Computed values

With r2SCAN, we obtain for an N dangling bond (backed by two Si) near the interface of Si3N4 on the polar faces of GaN (5.4 Å into the amorphous Si3N4 from interface 1, the Ga face, (0001), of GaN against Si3N4) (remark: one site in one model; shallow levels aren't counted) a thermodynamically stable charge state for EF at the GaN valence band maximum of 1 e and a favored charge state under n-type-limit conditions, EF = EC of GaN of -1 e. With TASK, we obtain for a complex of one oxygen vacancy and 2 hydrogen atoms near the interface of Al2SiO5 on GaN(0001) (0.8 Å into the amorphous Al2SiO5 from interface 1, the Ga face, (0001), of GaN against Al2SiO5) (remark: one site in one model; shallow levels aren't counted; the passivant doesn't stay bonded at the defect; its depth differs with its charge) a thermodynamically stable charge state for EF at the GaN valence band maximum of 4 e and a favored charge state under n-type-limit conditions, EF = EC of GaN of 2 e. With TASK, we obtain for C-on-N substitution near the SiO2/polar GaN interfaces (3.9 Å into the GaN from interface 1, the Ga face, (0001), of GaN against SiO2) (remark: one site in one model; shallow levels aren't counted) a thermodynamically stable charge state for EF at the GaN valence band maximum of 0.00 e and a favored charge state under n-type-limit conditions, EF = EC of GaN of -1 e.